Simulation summary

Formula  Space group  Method  Hole polaron level depth (ε$_{pol}$ − E$_{VBM}$) [eV]  Energy gain upon hole self-trapping [eV]
monoclinic titanium tin oxide Ti$_3$SnO$_8$  No. 3  r2SCAN meta-GGA  1.72  0.569